Q: What does HSE06 hybrid DFT give for Ti₂Al₂GeO₉ [C2/m, monoclinic]?
A: The formation energy is -2.6 eV/atom.

Task: estimate the HSE06 hybrid DFT result for Mg2Pd3Zn4 [C2/m] (remark: doubtful: it includes the strain energy of another functional's geometry).
Answer: formation energy -0.6 eV/atom